Computed values

According to LDA, a free-standing 2D crystal of alpha-OSn (space group P4/nmm) (1 layer) has a formation energy of -1.28 eV per atom.
At the rVV10 level, ThS3 (space group P21/m) shows a formation energy of -1.69 eV per atom.
At the r2SCAN level, ordered PtAl0.25Ga1.75 (space group P-43m) shows a formation energy of -0.68 eV per atom.
Experiment gives Ta2O5 (phase not stated) a formation enthalpy of -488.8 kcal/mol, or -3.028 eV/atom (298 K, combustion calorimetry). According to r²SCAN+rVV10, Ta2O5 (space group Pbam) (remark: doubtful: it includes the strain energy of another functional's geometry) has a formation energy of -2.99 eV per atom.
According to PBE, C3GeSn4 (space group P-43m) has a formation energy of 0.79 eV per atom.
Experimentally, Al2O5Si (phase not stated) has a formation enthalpy of -619.5 kcal/mol, or -3.358 eV/atom (298 K). At the SevenNet-0 (machine-learned potential) level, Al2O5Si (space group Cmcm) shows a formation energy of -2.87 eV per atom.
According to PBE, ordered Sn0.5Si0.5O2 (space group C2) (remark: doubtful: it includes the strain energy of another functional's geometry) has a formation energy of -1.98 eV per atom.
According to rev-vdW-DF2, Ag2Cr3S2Se4Te (space group P3) (remark: doubtful: it includes the strain energy of another functional's geometry) has a formation energy of -0.35 eV per atom.
According to PBE, Cl3CsSr (space group P1) has a formation energy of -2.35 eV per atom.
At the MACE-MPA-0+D3(BJ) (machine-learned potential) level, ordered Ga0.2Al0.8Sb (space group Imm2) shows a formation energy of -0.09 eV per atom.
At the r²SCAN+D3(BJ) level, a sheet of TaWMo2S8 (space group Cm) (1 layer) shows a formation energy of -1.00 eV per atom.
At the LDA level, S2Te2VW (space group P-6m2) (remark: doubtful: it includes the strain energy of another functional's geometry) shows a formation energy of -0.57 eV per atom.